First-principles data

With r²SCAN+rVV10, we obtain for Al-doped m-Hf₀.₅Zr₀.₅O₂ (P21/c), 6.25 cat% Al, with 1.56% compensating O vacancies (cell and ions relaxed to zero stress, single Hf₁₅Zr₁₅Al₂O₆₃ SQS cell) a mean Bader charge of Al of 2.59 e, a mean Bader charge of Hf of 2.72 e, a mean Bader charge of Zr of 2.68 e and a mean Bader charge of O of -1.37 e. Calculations on h-BN-like Al₀.₆₇Sc₀.₃₃N with 4.17% In substitution on the cation sublattice, layers constrained to be planar (cell and ions relaxed to zero stress, single Al₃₀Sc₁₆In₂N₄₈ SQS cell) with r²SCAN+rVV10 yield a mean Bader charge of Al of 2.51 e, a mean Bader charge of Sc of 1.88 e, a mean Bader charge of In of 1.60 e and a mean Bader charge of N of -2.26 e. With r²SCAN+rVV10, we obtain for polar orthorhombic (Pca21) ZrO2 with Al on 6.25% of the cation sites and compensating vacancies on 1.56% of the O sites ((001) film at +1% biaxial strain, one quasi-random Zr30Al2O63 cell) a mean Bader charge of Al of 2.59 e, a mean Bader charge of Zr of 2.69 e and a mean Bader charge of O of -1.36 e. Calculations on h-BN-like Al₀.₈₃Sc₀.₁₇N with 12.5% Gd substitution on the cation sublattice, layers constrained to be planar (cell and ions relaxed to zero stress, single Al₃₄Sc₈Gd₆N₄₈ SQS cell) with r²SCAN+rVV10 yield a mean Bader charge of Al of 2.50 e, a mean Bader charge of Gd of 1.84 e, a mean Bader charge of Sc of 1.88 e and a mean Bader charge of N of -2.32 e. Calculations on zirconium-doped, cation-deficient AlN, hexagonal BN-like polymorph with planarity enforced, 6.25% dopant and 2.08% compensating vacancies on cation sites (cell and ions relaxed to zero stress, single Al₄₄Zr₃N₄₈ SQS cell) with r²SCAN+rVV10 yield a mean Bader charge of Al of 2.52 e, a mean Bader charge of Zr of 2.34 e and a mean Bader charge of N of -2.46 e. Calculations on zinc blende Al0.67Sc0.33N with Si on 12.5% of the cation sites and compensating vacancies on 4.17% of the cation sites (stress-free, one quasi-random Al24Sc16Si6N48 cell) with r²SCAN+rVV10 yield a mean Bader charge of Al of 2.49 e, a mean Bader charge of Sc of 1.87 e, a mean Bader charge of Si of 3.13 e and a mean Bader charge of N of -2.26 e. With r²SCAN+rVV10, we obtain for rock salt AlN with Ca on 18.8% of the cation sites and compensating vacancies on 6.25% of the N sites (stress-free, one quasi-random Al39Ca9N45 cell) a mean Bader charge of Al of 2.50 e, a mean Bader charge of Ca of 1.42 e and a mean Bader charge of N of -2.45 e. Calculations on planar-constrained hexagonal h-AlN with 25% of the cations replaced by Mg and 25% by Hf (cell and ions relaxed to zero stress, single Al₂₄Mg₁₂Hf₁₂N₄₈ SQS cell) with r²SCAN+rVV10 yield a mean Bader charge of Al of 2.51 e, a mean Bader charge of Mg of 1.71 e, a mean Bader charge of Hf of 2.34 e and a mean Bader charge of N of -2.27 e. Calculations on rock salt Al0.83Sc0.17N with Ga on 16.7% of the cation sites (stress-free, one quasi-random Al32Sc8Ga8N48 cell) with r²SCAN+rVV10 yield a mean Bader charge of Al of 2.53 e, a mean Bader charge of Sc of 1.90 e, a mean Bader charge of Ga of 1.75 e and a mean Bader charge of N of -2.30 e. With r²SCAN+rVV10, we obtain for polar orthorhombic ZrO₂ (space group Pca2_1) with 6.25% of the cations replaced by Al and 6.25% by Ta (cell and ions relaxed to zero stress, single Zr₂₈Al₂Ta₂O₆₄ SQS cell) a mean Bader charge of Al of 2.60 e, a mean Bader charge of Zr of 2.69 e, a mean Bader charge of Ta of 3.04 e and a mean Bader charge of O of -1.35 e. Calculations on wurtzite Al₀.₆₇Sc₀.₃₃N alloyed with B at 8.33% of the cation sites ((0001) film, in-plane biaxial strain -1%, a single quasi-random Al₂₈Sc₁₆B₄N₄₈ configuration) with r²SCAN+rVV10 yield a mean Bader charge of Al of 2.49 e, a mean Bader charge of Sc of 1.89 e, a mean Bader charge of B of 2.25 e and a mean Bader charge of N of -2.27 e. With r²SCAN+rVV10, we obtain for wurtzite AlN alloyed with Mg and Hf at 8.33% and 8.33% of the cation sites, respectively ((0001) film, in-plane biaxial strain +3%, a single quasi-random Al₄₀Mg₄Hf₄N₄₈ configuration) a mean Bader charge of Al of 2.49 e, a mean Bader charge of Mg of 1.70 e, a mean Bader charge of Hf of 2.35 e and a mean Bader charge of N of -2.42 e.